Relaxed structures from a DFT study of one impact of a neutral 50 eV Xe atom on Si(100)-(2×1), with one Cl on each dimer atom; incident along the normal, aimed at a point 0.1 Å from the highest Si atom, on a line that passes 0.75 Å from Cl 1.9 Å above the top and 0.10 Å from Si at the top

They can include metastable forms, forms that only their symmetry keeps from distorting, and reference structures, such as a clean host or a free molecule. Many lattices were held, and may come from another functional. Learned potentials proposed many of the starting structures, and made any amorphous part.

A slab after an impact (16 Cl, 32 H and 144 Si atoms), relaxed in r2SCAN with the first 64 atoms held:
192
Lattice="10.8715 10.8715 0 -10.8715 10.8715 0 0 0 27.6" pbc="T T F"
H 0.805 0.805 2.004
H 1.913 1.913 2.004
H -1.914 3.522 2
H 3.523 3.523 2.004
H -0.804 4.632 2
H 4.63 4.63 2.004
H -4.63 6.241 2.004
H 0.804 6.24 2
H 6.241 6.241 2.004
H -3.523 7.348 2.004
H 1.914 7.35 2
H 7.348 7.348 2.004
H -7.35 8.958 2
H -1.913 8.959 2.004
H 3.522 8.958 2
H 8.959 8.959 2.004
H -6.24 10.068 2
H -0.805 10.066 2.004
H 4.632 10.068 2
H 10.066 10.066 2.004
H -4.632 11.675 2
H 0.805 11.677 2.004
H 6.24 11.675 2
H -3.522 12.786 2
H 1.913 12.784 2.004
H 7.35 12.786 2
H -1.914 14.393 2
H 3.523 14.395 2.004
H -0.804 15.503 2
H 4.63 15.502 2.004
H 0.804 17.111 2
H 1.914 18.221 2
Si 0 0 2.927
Si -2.718 2.718 2.927
Si 2.718 2.718 2.927
Si -5.436 5.436 2.927
Si 0 5.436 2.927
Si 5.436 5.436 2.927
Si -8.154 8.154 2.927
Si -2.718 8.154 2.927
Si 2.718 8.154 2.927
Si 8.154 8.154 2.927
Si -5.436 10.872 2.927
Si 0 10.872 2.927
Si 5.436 10.872 2.927
Si -2.718 13.589 2.927
Si 2.718 13.589 2.927
Si 0 16.307 2.927
Si -1.359 1.359 4.286
Si -4.077 4.077 4.286
Si 1.359 4.077 4.286
Si -6.795 6.795 4.286
Si -1.359 6.795 4.286
Si 4.077 6.795 4.286
Si -9.513 9.513 4.286
Si -4.077 9.513 4.286
Si 1.359 9.513 4.286
Si 6.795 9.513 4.286
Si -6.795 12.231 4.286
Si -1.359 12.231 4.286
Si 4.077 12.231 4.286
Si -4.077 14.948 4.286
Si 1.359 14.948 4.286
Si -1.359 17.666 4.286
Si -2.697 5.425 5.633
Si 2.694 5.44 5.625
Si 0.031 8.115 5.615
Si 5.419 8.189 5.634
Si -8.119 10.837 5.625
Si 2.743 10.858 5.613
Si -5.48 13.578 5.566
Si 5.424 13.613 5.611
Si -2.734 16.381 5.588
Si 0.034 2.688 5.66
Si -5.409 8.135 5.661
Si -2.726 10.911 5.688
Si 8.168 10.853 5.662
Si -0.056 13.612 5.686
Si 2.703 16.325 5.653
Si -0.033 19.025 5.67
Si 1.429 12.226 6.947
Si 6.816 12.292 6.931
Si -6.85 14.887 6.896
Si -1.326 4.083 6.986
Si -4.019 6.781 7.021
Si 1.394 6.801 7.018
Si 6.783 6.84 6.954
Si -1.315 9.443 6.954
Si -6.771 9.499 7.016
Si 4.081 9.528 7.017
Si -9.47 12.145 7.001
Si -4.162 12.338 7.015
Si -1.495 15.045 7.018
Si 4.095 14.976 6.986
Si 1.321 17.663 7.031
Si 9.455 9.453 7.101
Si 0.409 10.489 8.123
Si -3.514 14.366 8.119
Si -5.253 16.059 8.087
Si -2.693 2.732 8.329
Si 5.426 11.004 8.262
Si -8.075 13.481 8.347
Si 2.716 13.629 8.325
Si -5.37 5.403 8.365
Si 0.044 5.415 8.356
Si 2.866 8.033 8.398
Si -2.613 8.11 8.388
Si -5.407 10.877 8.379
Si -0.098 16.337 8.404
Si 2.724 19.011 8.371
Si 0.056 21.65 8.381
Si 8.012 8.122 8.529
Cl -1.373 12.236 8.463
Si -1.309 1.339 9.603
Si 1.365 3.934 9.602
Si 4.227 6.413 9.561
Si -6.753 6.77 9.657
Si -3.993 9.507 9.66
Si 6.67 9.727 9.735
Si 4.104 12.331 9.688
Si 1.319 14.941 9.659
Si -4.007 4.063 9.775
Si -1.265 6.751 9.806
Si 1.529 9.382 9.831
Si -6.724 12.168 9.841
Si 1.405 20.317 9.835
Si -1.411 17.634 9.899
Si -3.416 14.275 10.418
Si -1.746 12.635 10.505
Si 2.785 5.184 10.91
Si 0.027 2.641 10.955
Si -5.359 8.126 10.967
Si 8.229 10.915 10.955
Si 2.748 16.26 10.964
Si 2.953 10.817 11.05
Si -2.636 5.392 11.183
Si 0.13 8.057 11.223
Si -2.727 10.689 11.246
Si -8.085 10.798 11.226
Si 0.227 13.583 11.234
Si 5.512 13.575 11.155
Si 0.042 18.956 11.24
Si 4.982 9.601 11.443
Si -5.333 13.338 11.405
Si 4.963 7.33 11.545
Si -2.5 16.174 11.461
Si 1.317 1.334 12.423
Si -1.216 3.972 12.445
Si 1.549 6.543 12.376
Si -4.059 6.805 12.423
Si 9.474 9.533 12.418
Si 4.092 14.97 12.408
Si -6.621 9.395 12.495
Si 1.564 12.146 12.547
Si 6.97 12.214 12.455
Si -6.773 14.854 12.482
Si 1.482 17.511 12.502
Si -1.284 9.413 12.571
Si -4.025 17.462 12.709
Si -3.971 11.964 12.79
Si -1.055 14.833 12.778
Si 3.537 7.215 13.406
Si 6.07 10.273 13.379
Si 2.258 3.09 13.648
Si 0.601 4.836 13.639
Si -5.863 5.89 13.618
Si -7.578 7.593 13.641
Si 10.393 11.315 13.647
Si -2.125 2.21 13.68
Si 7.717 8.581 13.653
Si -0.288 11.216 13.714
Si -3.097 8.475 13.769
Si -2.033 12.928 13.839
Si 2.441 13.987 13.757
Si 5.11 5.569 13.916
Si -4.851 10.14 13.909
Si 0.759 15.724 13.9
Cl 4.814 10.438 15.008
Cl -2.619 2.671 15.628
Cl -5.366 5.383 15.553
Cl 0.181 5.398 15.579
Cl -8.06 8.08 15.584
Cl 8.178 8.25 15.638
Cl 0.244 10.674 15.636
Cl -8.185 13.396 15.584
Cl 0.032 21.655 15.572
Cl -2.599 7.827 15.66
Cl 3.069 13.522 15.663
Cl -2.393 13.297 15.835
Cl -5.372 15.679 15.791
Cl -5.376 10.455 15.874
Cl 0.422 16.253 15.861
